DFT-PBEsol predicts that the band of the scissor of PH2 bonded to Si (one mode per cell) at the reacting site after the step PH3(g) → PH2* + H* (at two neighbouring top atoms (bare Si and bare Si)) on otherwise H-covered Si(111) (1.2 nm² cell) (remark: not checked against measurements; the product may have lower forms) has an infrared intensity (per cell, field normal to the surface) of 2.1 km/mol.